DFT results

According to HISS, a near-interface Si dangling bond with three O neighbours in SiO₂/Si(001) (model 2) (at a depth of 2.6 Å in amorphous SiO₂ from interface 1) (remark: one site in one model; its depth differs with its charge; the same calculation in HSE06 missed its lab check) has a transition level above valence band of Si (+1/0) of 0.06 eV.